MnMoN2 in Pbcm
functional: r2SCAN
C<sub>44</sub>: 74.0 GPa
C<sub>55</sub>: 65.3 GPa
C<sub>66</sub>: 172 GPa

CaMgRhIn3 in Pmma
functional: r2SCAN
C<sub>11</sub>: 102 GPa
C<sub>12</sub>: 52.4 GPa
C<sub>13</sub>: 36.1 GPa
C<sub>22</sub>: 75.6 GPa
C<sub>23</sub>: 52.6 GPa
C<sub>33</sub>: 106 GPa

Zr<sub>3</sub>CuC in Cmcm
functional: r2SCAN
C<sub>44</sub>: 55.4 GPa
C<sub>55</sub>: 81.2 GPa
C<sub>66</sub>: 56.8 GPa

Ta<sub>6</sub>C<sub>3</sub>N in R3
functional: r2SCAN
C<sub>11</sub>: 502 GPa
C<sub>12</sub>: 175 GPa
C<sub>13</sub>: 221 GPa
C<sub>33</sub>: 478 GPa
C<sub>44</sub>: 132 GPa
C<sub>14</sub>: -18.8 GPa

Pb<sub>2</sub>UTeO<sub>8</sub> in P2<sub>1</sub>/c
functional: r2SCAN
C<sub>44</sub>: 33.4 GPa
C<sub>55</sub>: 30.8 GPa
C<sub>66</sub>: 34.8 GPa
C<sub>15</sub>: -6.5 GPa
C<sub>25</sub>: -7.2 GPa
C<sub>35</sub>: -11.5 GPa

Ag2MgGaSe4 in I-4
functional: r2SCAN+rVV10
C<sub>16</sub>: 0.6 GPa

ZrAuZn<sub>11</sub> in C2/m
functional: r2SCAN
C<sub>11</sub>: 162 GPa
C<sub>12</sub>: 76.9 GPa
C<sub>13</sub>: 83.9 GPa
C<sub>22</sub>: 181 GPa
C<sub>23</sub>: 83.3 GPa
C<sub>33</sub>: 176 GPa

Sr<sub>2</sub>Cu(HSeO<sub>3</sub>)<sub>2</sub>(SeO<sub>3</sub>)<sub>2</sub> in P-1
functional: r2SCAN
C<sub>24</sub>: -3.0 GPa
C<sub>25</sub>: 2.8 GPa
C<sub>26</sub>: 0.1 GPa
C<sub>34</sub>: 1.4 GPa
C<sub>35</sub>: 0.1 GPa
C<sub>36</sub>: -2.4 GPa

V<sub>6</sub>Ga<sub>2</sub>N in I4/mmm
functional: r2SCAN
C<sub>11</sub>: 223 GPa
C<sub>12</sub>: 161 GPa
C<sub>13</sub>: 135 GPa
C<sub>33</sub>: 280 GPa
C<sub>44</sub>: 124 GPa
C<sub>66</sub>: 121 GPa

CaZn<sub>2</sub>In<sub>2</sub> in I4/mmm
functional: r2SCAN
C<sub>11</sub>: 90.1 GPa
C<sub>12</sub>: 26.5 GPa
C<sub>13</sub>: 45.7 GPa
C<sub>33</sub>: 89.5 GPa
C<sub>44</sub>: 29.5 GPa
C<sub>66</sub>: 33.8 GPa

CoPt<sub>4</sub>Cu in P4/mmm
functional: r2SCAN
C<sub>11</sub>: 430 GPa
C<sub>12</sub>: 128 GPa
C<sub>13</sub>: 189 GPa
C<sub>33</sub>: 300 GPa
C<sub>44</sub>: 97.9 GPa
C<sub>66</sub>: 56.9 GPa

Sr2AgSn in Fm-3m
functional: r2SCAN
remark: elastically unstable
C<sub>11</sub>: 29.9 GPa
C<sub>12</sub>: 38.2 GPa
C<sub>44</sub>: 26.7 GPa